Simulation summary

When the reaction O-H* + SiPh(OMe)3 → O-SiPh(OMe)2* + MeOH (first ligand exchange) on α-cristobalite SiO2(101) with 4.9 Q3 silanols (single Si-OH) per nm² (lateral cell area of 1.63 nm²) is calculated with r2SCAN+rVV10, the length of the new Si-O bond in the product is 1.63 Å and the length of the new H-O bond in the product is 0.96 Å.